transition-state theory on rev-vdW-DF2//r2SCAN+rVV10 (no better than guessing on published processes) run on adsorbate-free Ru(0001) against model SiOCH (methylated a-SiO2, 2.8 Si-bound CH3 and 1.4 OH per square nanometre), initial uptake of bis(ethylcyclopentadienyl)ruthenium with no inhibitor, at 10 Pa precursor (remark: this method missed its lab check on sticking probabilities; first steps on ideal surfaces, not a film's selectivity; one patch of a glass that a learned potential made; the slab may have a lower form; this approach missed its lab check on selectivity; uptake on Ru(0001) may be too high; uptake on SiOCH may be too high) finished: log10 of the uptake rate on Ru(0001) over that on SiOCH (250 °C) = 17.8, log10 of the uptake rate on Ru(0001) over that on SiOCH (350 °C) = 15.0